The reaction O-Ta(NMe2)4* + H2O → O-Ta(NMe2)3(OH)* + HNMe2 (co-reactant's ligand exchange; following O-H* + Ta(NMe2)5 → O-Ta(NMe2)4* + HNMe2; the grafted Ta is bonded to one O of the surface) on α-cristobalite SiO2(101) with 4.9 single silanols per nm² (1.63 nm² cell) was studied in ωB97M-V//r²SCAN+rVV10 (remark: not checked against measurements), where its adsorption energy prior to reaction, negative for binding equals -0.65 eV, its reaction energy after desorption of the gaseous product, relative to the separated reactants equals -0.40 eV, its reaction energy ΔE, separated reactants → separated products, at the most favorable site found equals -0.60 eV, its product-complex energy relative to the separated reactants (products adsorbed, not yet desorbed) equals -1.45 eV and its E_des of the gaseous product equals 1.05 eV. Within RPBE + dilute-defect thermodynamics, Os2Al3 (I4/mmm) (Al-rich by 0.2 at.%) (remark: the same calculation in r2SCAN missed its lab check on diffusion in compounds; uses lower magnetic states in which it wasn't relaxed) is found to have a Q_eff(V_Al, ⟂ c, 300 °C) = E_f + Em of 3.56 eV, an effective activation energy for diffusion in the basal plane via the Al antisite-vacancy pair at 300 °C (formation + migration) of 2.61 eV, an effective activation energy for diffusion in the basal plane via the Os antisite-vacancy pair at 300 °C (formation + migration) of 6.04 eV and an effective activation energy for Al interstitial-mediated diffusion in the basal plane at 300 °C (formation + migration) of 4.30 eV. gaseous (SiMe2OMe)2O⁻ (doublet, in loosely held pieces, anion of: 1,3-dimethoxytetramethyldisiloxane) was studied in ωB97X-D3(BJ) (remark: the ion is at best metastable), where its shortest C–H distance equals 1.095 Å, its shortest C–O distance equals 1.423 Å, its shortest Si–O distance equals 1.567 Å and its shortest Si–C distance equals 1.872 Å. Within r²SCAN, interstitial Ir in monoclinic HfO2 (P21/c) (net spin 1 μB at charge +4 and 0 μB at charge +3) (remark: an unsure charge correction; such energies were too low in their lab check) is found to have a vertical photoluminescence energy for electron capture at charge +4 of 3.55 eV. Within r²SCAN+rVV10, the reaction Al(C2H5)* + F* + Zn(C2H5)2(g) → Al(C2H5)2* + ZnF(C2H5)(g) at a top Al atom (originally bonded to 3 F and 3 O) on fluorinated α-Al2O3(0001) with 10.2 F/nm² (for a reconstructed variant of the surface, lateral cell area 1.37 nm²) (remark: not checked against measurements; a state may be metastable; the starting site has a lower form; the surface has many rebuilt forms, and lower ones may exist) is found to have a reaction energy of ligand uptake of 1.75 eV. Within RPBE//rev-vdW-DF2, the reaction Mo(C6H6)2(g) + 2 SiH3N(CH3)2(g) → MoSi2(s) + 2 C6H6(g) + 2 CH3NCH2(g) + 4 H2(g) (remark: this method missed its lab check, putting depositions too far uphill) is found to have an electronic energy of reaction of -0.88 eV, a reaction free energy at 200 °C with each gas at 1 bar of -4.33 eV, a reaction free energy at 300 °C with each gas at 1 bar of -4.96 eV and a reaction free energy at 400 °C with each gas at 1 bar of -5.59 eV. Ba5Sn3 (I4/mcm) (r2SCAN structure) was studied in r²SCAN + spin-orbit coupling + Boltzmann transport with a constant relaxation time (remark: the same calculation in r2SCAN missed its lab check on Hall coefficients for a constant mean free path; its Fermi surface is small, so slight doping could change this greatly; so anisotropic that a polycrystal's value can lie far from the mean), where its ordinary low-field Hall coefficient RH for B ∥ a at 295 K (negative for electrons) equals -114 ×10⁻¹⁰ m³/C, its low-field ordinary Hall coefficient RH at 295 K for B ∥ c equals 192 ×10⁻¹⁰ m³/C and its orientationally averaged weak-field ordinary Hall coefficient at 295 K equals -11.8 ×10⁻¹⁰ m³/C. Within ωB97M-V//ωB97X-D3(BJ), gaseous Hf(SiH3)3 (name: tris(silyl)hafnium) (remark: not checked against measurements; a ground state's spin is unsure; spin-contaminated) is found to have an electron affinity (adiabatic) of 1.77 eV. the reaction MoO(NH)Cl3* → MoOCl3* + NH* on Mo/N-terminated β-Mo2N(001) was studied in harmonic transition-state theory on optB88-vdW//rev-vdW-DF2 (remark: the same calculation in rev-vdW-DF2 missed its lab check on barriers), where its log10 k_fwd (s⁻¹) at 200 °C equals 2.3, its log10 k_fwd (s⁻¹) at 300 °C equals 4.2, its log10 k_fwd (s⁻¹) at 400 °C equals 5.5 and its log10 of the site-normalized backward rate constant in s⁻¹ at unit coverages, 300 °C equals -1.9. O overlayer of adatoms on Si-terminated NiSi2(111) (in-plane cell area 1.15 nm²) was studied in r²SCAN+rVV10//rev-vdW-DF2 (remark: not checked against measurements; the surface itself rearranges; at best metastable in rev-vdW-DF2; may be far too high, as forms that rebuild the surface were set aside), where its E_form per adsorbate (mean, 11.3 nm⁻², O2(g) reference) equals -3.13 eV and its E_form per adsorbate (mean, 13.0 nm⁻², O2(g) reference) equals -2.66 eV. An O atom (bonded to C, and to 2 Mo of the surface) of intact adsorbed CO2 on Mo(110) with one threefold-site O atom per two top-layer Mo atoms (2×1 periodicity) (adsorption density 0.89 nm⁻²) was studied in PBEsol ΔSCF on r²SCAN+rVV10 geometries (remark: not checked against measurements), where its O 1s binding energy shift relative to O bonded to C in gas-phase CO2 (work function of the adsorbate-free surface added) equals -4.91 eV. Within PBE0-D3(BJ), the gas-phase reaction InH2Et → InH3 + C2H4 (remark: not checked against measurements) is found to have a Δ‡H at 298 K (one step) of 141.5 kJ/mol and an activation entropy ΔS‡ at T = 298 K and p = 1 bar for a single step of -19 J/(mol K). Within r²SCAN+rVV10, perovskite BaTiO3 with 1 Y for Ti and 1 F for O in 8 formula units (lowest arrangement found, stress-free, space group P1) (remark: not checked against measurements) is found to have an effective coordination number of Ti of 4.7, a maximum Ti displacement from the ideal position of 0.22 Å, an average Y bond length of 2.207 Å, a minimum Y bond distance d_min of 2.195 Å, an effective coordination number of Y of 6 and a maximum Y displacement from the ideal position of 0.04 Å. An O atom (bonded to 3 Al at 1.82 to 1.95 Å; 5.2 Å from the defect's centre; 3.3 Å into the amorphous Al2O3 from the interface at the Ga face (0001) of Al0.25Ga0.75N) at an O vacancy (charge +2; 4.8 Å into the amorphous Al2O3 from the interface at the Ga face (0001) of Al0.25Ga0.75N) in a stack of Al0.25Ga0.75N(0001) with an overlayer of Al2O3 was studied in r²SCAN ΔSCF on HSE06 geometries (remark: atoms' shifts narrowly missed their lab check; one small model of the interface; the glass has partly ordered; includes a wider rearrangement of the stack), where its ΔBE(O 1s) vs. the interior mean of defect-free amorphous Al2O3 equals 0.91 eV. Within RPBE on rescaled rev-vdW-DF2 geometries, substitutional Sn on one Si site 1.9 Å below the Si-terminated NbSi2(10-12) surface (remark: the same calculation in rev-vdW-DF2 missed its lab check on pure metals) is found to have an E_sub (Sn replacing Si, solid α-Sn and solid Si references) of 1.72 eV and a solute segregation energy (zero at the corresponding site 4.1 Å deep, negative where this site is more stable) of 0.10 eV. Si3Ge (P-4m2) with Ga on 2.08% of the Si sites (7.5×10²⁰ cm⁻³) (ordered alloy, periodic array of neutral dopants, site beside 2 Si and 2 Ge, at the undoped r2SCAN lattice, site symmetry mm2, no spin-orbit coupling) was studied in TASK on r²SCAN geometries (remark: not checked against measurements; another form is close in energy, and other methods may prefer it), where its scattering potential of the dopant for valence band holes (product of cell volume and r.m.s. matrix element, wave vector change 0.57 Å⁻¹, 0.32 eV from the band edge) equals 86 eV Å³. the gas-phase dissociative electron attachment e⁻ + Mo(NtBu)H2 → Mo(NtBu)H⁻ + H was studied in CCSD(T)//ωB97X-D3(BJ) (remark: not checked against measurements; some of this molecule's thresholds have a large triples correction; a ground state's spin is unsure), where its thermodynamic threshold energy at 0 K equals 1.88 eV. Within harmonic transition-state theory on RPBE//rev-vdW-DF2, the elementary step NH2* → NH* + H* over the silicon-terminated (021) facet of C49-phase TiSi2 (axis convention a < c < b) is found to have a log10 k_fwd (s⁻¹) at 200 °C of 0.9, a log10 k_fwd (s⁻¹) at 300 °C of 3.0, a log10 k_fwd (s⁻¹) at 400 °C of 4.5 and a log10 of the site-normalized backward rate constant in s⁻¹ at unit coverages, 300 °C of 4.1. An O atom (bonded to 1 In and 2 Zn; to 1 In and 3 Zn without the defect; 2.95 Å from the defect) at an O vacancy (charge 0; the missing O was bonded to 3 In and 1 Zn; nearest metals In at 1.9 Å, In at 2.2 Å, Zn at 2.3 Å, In at 2.3 Å and Zn at 3.2 Å) in amorphous 4:2:3 indium-gallium-zinc oxide was studied in r²SCAN (remark: not checked against measurements; a learned potential made the glass; it may ionize in a larger cell; with the core hole its sign may differ), where its initial-state O 1s core-level binding energy shift relative to the O average in the defect-free film equals -0.45 eV and its initial-state chemical shift of the O 1s XPS binding energy from the same atom's defect-free value equals 0.08 eV. the gas-phase DEA reaction SiFCl3 + e⁻ → SiCl3 + F⁻ was studied in PBE0-D3(BJ)//ωB97X-D3(BJ) (remark: not checked against measurements), where its thermodynamic threshold energy at 0 K equals 3.11 eV. Within r²SCAN, an O atom (bonded to 3 Ga; 3.48 Å from the defect) at interstitial H (charge -1; as a hydroxyl; nearest metals Ga at 2.3 Å, Ga at 2.4 Å, In at 2.6 Å, Ga at 2.8 Å and Ga at 3.0 Å) in amorphous In-Ga mixed oxide with a molar In-to-Ga ratio of 1:5 (remark: not checked against measurements; a learned potential made the glass; metals trap two of the electrons, and in HSE06 such forms are almost never as stable as charge +1; without the cell's charged background, about 0.2 eV higher per unit of positive charge; with the core hole its sign may differ) is found to have an initial-state O 1s core-level binding energy shift relative to the O average in the defect-free film of 0.16 eV and an initial-state chemical shift of the O 1s XPS binding energy from the same atom's defect-free value of -0.18 eV. An O atom (neighbours Ga at 1.84 Å (which has 4 O), Ga at 2.09 Å (5 O), Zn at 2.25 Å (5 O), In at 2.25 Å (6 O)) in InGaZnO4 with an amorphous structure (quenched, defect-free, sample ID 1) was studied in LAK ΔSCF on r²SCAN geometries (remark: not checked against measurements; a learned potential made the glass), where its O 1s XPS binding energy shift vs. the mean over O atoms in the defect-free film equals -0.20 eV. Within r²SCAN+rVV10, SiH2Cl2 adsorbed on Ru(0001), with a full layer of H in fcc hollows (coverage 0.99 per nm², intact) (remark: not checked against measurements) is found to have an adsorption energy (negative if bound) of -0.38 eV. The reaction AsH3(g) → AsH2* + H* (dissociative adsorption) at the two atoms of the upper terrace's last dimer (bare Si and bare Si) on clean, stepped (001) surface of silicon (2×1, SB steps, rebonded edge) (A = 4.73 nm² per surface cell) was studied in transition-state theory on rev-vdW-DF2//r²SCAN+rVV10 (remark: r2SCAN+rVV10 missed its lab check on barriers; the steps were kept buckled, though a level form with spins is lower in some methods), where its lg(r/s⁻¹) per free surface site, gas → TS, 1 Torr, 400 °C equals 3.4, its lg(r/s⁻¹) per free surface site, gas → TS, 1 Torr, 600 °C equals 3.2, its lg(r/s⁻¹) per free surface site, gas → TS, 1 Torr, 800 °C equals 3.2, its lg(r/s⁻¹) per free surface site, gas → TS, 1 Torr, 1000 °C equals 3.2, its log10 of the rate coefficient in s⁻¹ for crossing the barrier out of the adsorbed state at 400 °C equals 9.3 and its log10 of the rate coefficient in s⁻¹ for crossing the barrier out of the adsorbed state at 600 °C equals 10.1.